Computed values

Formula, Symmetry, Method, Result
ZnMnLa6N2, "I4/mmm, no. 139", DFT (PBEsol), compression modulus 58 GPa
CsKHfF6, P312, HSE06 hybrid DFT, calculated smallest direct gap 8.812 eV